Calculations on the gas-phase dissociative electron attachment e⁻ + Hf(CF3)Cl3 → HfCl3 + CF3⁻ with B2GP-PLYP-D3(BJ)//ωB97X-D3(BJ) (remark: not checked against measurements) yield a thermochemical threshold Eth(0 K) of 1.48 eV.

With B2GP-PLYP-D3(BJ)//ωB97X-D3(BJ), we obtain for the gas-phase dissociative electron attachment e⁻ + TiCl(NH2)2 → Ti(NH2)2⁻ + Cl (remark: not checked against measurements; spin-contaminated) a thermochemical threshold Eth(0 K) of 4.77 eV.

With B2GP-PLYP-D3(BJ)//ωB97X-D3(BJ), we obtain for the gas-phase EI fragmentation AsH2(OH) + e⁻ → [AsH(OH)]⁺ + H + 2e⁻ (remark: not checked against measurements) a thermochemical threshold Eth(0 K) of 11.11 eV.

Calculations on the gas-phase dissociative electron attachment e⁻ + Co(CO)2(NO)(CNMe) → Co(CO)2(CNMe) + NO⁻ (CNMe: methyl isocyanide) with r2SCAN-D4//ωB97X-D3(BJ) (remark: not checked against measurements) yield a thermochemical threshold Eth(0 K) of 2.30 eV.

With PBE0-D3(BJ)//ωB97X-D3(BJ), we obtain for the gas-phase EI fragmentation RhCl(PF3) + e⁻ → [Rh(PF3)]⁺ + Cl + 2e⁻ (remark: not checked against measurements; a ground state's spin is unsure) a thermochemical threshold Eth(0 K) of 10.97 eV.

Calculations on the gas-phase dissociative electron attachment e⁻ + YMe2(OH) → YMe(OH) + CH3⁻ with ωB97M-V//ωB97X-D3(BJ) (remark: not checked against measurements) yield a thermochemical threshold Eth(0 K) of 2.80 eV.

With ωB97M-V//ωB97X-D3(BJ), we obtain for the gas-phase dissociative ionization e⁻ + SiPh(OMe) → Si(OMe)⁺ + Ph + 2 e⁻ (remark: not checked against measurements) a thermochemical threshold Eth(0 K) of 9.78 eV.

Calculations on the gas-phase dissociative ionization e⁻ + SeH(OtBu) → Se(OtBu) + H⁺ + 2 e⁻ with CCSD(T)//ωB97X-D3(BJ) (remark: not checked against measurements) yield a thermochemical threshold Eth(0 K) of 16.54 eV.

Calculations on the gas-phase dissociative electron attachment e⁻ + SiH3(NCO) → SiH3 + NCO⁻ with r2SCAN-D4//ωB97X-D3(BJ) (remark: not checked against measurements) yield a thermochemical threshold Eth(0 K) of 1.39 eV.

Calculations on the gas-phase dissociative ionization e⁻ + Si(nBu)Cl3 → SiCl3 + nBu⁺ (rearranged) + 2 e⁻ with ωB97M-V//ωB97X-D3(BJ) (remark: not checked against measurements) yield a thermochemical threshold Eth(0 K) of 10.92 eV.

Calculations on GaBrI⁻ formation by electron attachment to gas-phase GaBr2I with loss of a neutral bromine atom with r2SCAN-D4//ωB97X-D3(BJ) (remark: not checked against measurements) yield a thermochemical threshold Eth(0 K) of 0.41 eV.

Calculations on GeF2Cl⁻ formation by electron attachment to gas-phase GeHF2Cl with loss of a neutral hydrogen atom with r2SCAN-D4//ωB97X-D3(BJ) (remark: not checked against measurements) yield a thermochemical threshold Eth(0 K) of -0.32 eV.